Simulation summary

formula, symmetry, case, functional, remark, computed bandgap energy [eV], lab value
lithium barium fluoride, Pm-3m, +1% uniaxial strain along [001], HSE06@PBE, -, 8.8, unstrained LiBaF3 (Pm-3m): band gap = 9.8 eV
AlCaSiH, P3m1, -2% biaxial strain in the (0001) plane, revPBE+D3(BJ), -, 0.4, -
AlTi2N MAX phase, -, "+2.4% biaxial strain in the (0001) plane, other dimensions held", DFT (r2SCAN), -, 0.0, "unstrained AlTi2N (MAX phase, P63/mmc): band gap = 0 eV (a metal, no gap)"
B2 cobalt aluminide, Pm-3m, at 12 GPa, DFT (LDA), -, 0.0, "CoAl (Pm-3m) at ambient pressure: band gap = 0 eV (metallic, no gap)"
ScBaGeH, P-6m2, -, r2SCAN0, doubtful, 1.0, -
A15 IrV3, -, -, vdW-DF-C09, -, 0.0, "band gap = 0 eV (A15, a metal, no gap)"
hexagonal lithium phosphide, P6_3/mmc, "+2% biaxial strain in the (0001) plane, other dimensions held", PBE0, -, 2.0, -
Hf3VN4, Pm-3m, -, hybrid DFT (HSE06), not the ground state, 0.0, -